| compound | system | method | remark | result |
|---|---|---|---|---|
| α-cristobalite SiO2(101) with 4.9 single silanols per nm² | reaction Al-O-H* + AlMe3 → Al-O-AlMe2* + CH4 (next cycle's ligand exchange; following O-H* + AlMe3 → O-AlMe2* + CH4 and then O-AlMe2* + H2O → O-AlMe(OH)* + CH4 and then O-AlMe(OH)* + H2O → O-Al(OH)2* + CH4; the grafted Al is bonded to one O and one OH of the surface), 1.63 nm² cell | r2SCAN+rVV10 | this method missed its lab check on barriers; a barrierless path may exist; the reference surface relaxed to a lower form; the starting fragment isn't quite the equation's | ΔE‡ relative to the adsorbed reactants 0.39 eV; relative energy of the TS (separated reactants = 0) -1.24 eV; E(TS) − E(adsorbed products) 0.54 eV |
| H-saturated Si(100)-2×1 (two H per dimer, one on each Si) | reaction Si-H* + Al(iBu)3 → Si-Al(iBu)2* + isobutane (ligand exchange on a hydrogen-ended surface), 1.18 nm² cell | RPBE//r2SCAN+rVV10 | not checked against measurements; crowded by its periodic images | ΔE‡ relative to the adsorbed reactants 1.03 eV; relative energy of the TS (separated reactants = 0) 1.65 eV; E(TS) − E(adsorbed products) 1.64 eV; overall energy barrier including desorption (largest rise from any state to a subsequent one) 1.65 eV |